Computed values

Al2PAs (space group R3m); GFN1-xTB (tight binding); elastic tensor component C$_{44}$ 29.33 GPa; Poisson's ratio (Voigt–Reuss–Hill average) 0.290; hardness (Vickers, empirical estimate) 5.067 GPa; longitudinal acoustic velocity (polycrystalline average) 6.055 km/s; shear sound speed (polycrystalline) 3.294 km/s; θ$_{D}$^el 393.7 K
BiSb$_{3}$S$_{6}$ (space group R3m, No. 160); PET-OMat-S+D3(BJ) (machine-learned potential); elastic tensor component C$_{44}$ 20.24 GPa
Ga$_{7}$Sb$_{6}$As (space group R3m, No. 160); PET-OMAD-S (machine-learned potential); elastic tensor component C$_{44}$ 23.86 GPa; Poisson's ratio (Voigt–Reuss–Hill average) 0.270; hardness (Vickers, empirical estimate) 4.088 GPa; longitudinal acoustic velocity (polycrystalline average) 3.939 km/s; shear sound speed (polycrystalline) 2.210 km/s; θ$_{D}$^el 242.1 K
Cd3BiO8 (space group R-3m); MACE-MPA-0 (machine-learned potential); elastic tensor component C$_{44}$ 17.66 GPa; Poisson's ratio (Voigt–Reuss–Hill average) 0.261; longitudinal acoustic velocity (polycrystalline average) 2.970 km/s; shear sound speed (polycrystalline) 1.688 km/s; θ$_{D}$^el 210.3 K
Ba2TiPbO6 (space group Fm-3m); WC; elastic tensor component C$_{44}$ 83.10 GPa
CoCu$_{2}$Sn (space group P4mm, No. 99); PET-OMat-S (machine-learned potential); elastic tensor component C$_{44}$ 45.24 GPa; Poisson's ratio (Voigt–Reuss–Hill average) 0.373
CuFeOS (space group P3m1, No. 156); CHGNet 0.3.0 (machine-learned potential) (remark: not the ground state); elastic tensor component C$_{44}$ 3.91 GPa; Poisson's ratio (Voigt–Reuss–Hill average) 0.469; longitudinal acoustic velocity (polycrystalline average) 4.231 km/s; shear sound speed (polycrystalline) 1.017 km/s; θ$_{D}$^el 139.6 K
Ba$_{2}$ZrSnO$_{6}$ (space group P4/mmm, No. 123); MACE-MPA-0 (machine-learned potential); elastic tensor component C$_{44}$ 77.30 GPa; Poisson's ratio (Voigt–Reuss–Hill average) 0.255; longitudinal acoustic velocity (polycrystalline average) 6.251 km/s; shear sound speed (polycrystalline) 3.583 km/s; θ$_{D}$^el 480.0 K
SiGe (space group P-3m1), on the lattice of SiSn; PET-MAD-S 1.6 (machine-learned potential); elastic tensor component C$_{44}$ 35.21 GPa; Poisson's ratio (Voigt–Reuss–Hill average) 0.024; longitudinal acoustic velocity (polycrystalline average) 4.992 km/s; shear sound speed (polycrystalline) 3.487 km/s; θ$_{D}$^el 376.0 K
Zn2HfGeO6 (space group R3); MACE-MPA-0 (machine-learned potential); elastic tensor component C$_{44}$ 84.43 GPa
Pb$_{2}$ZrSnO$_{6}$ (space group P4/mmm, No. 123); SevenNet-0 (machine-learned potential); elastic tensor component C$_{44}$ 61.42 GPa
CoIr2Si6 (space group P-3m1); MACE-MPA-0 (machine-learned potential); elastic tensor component C$_{44}$ 34.66 GPa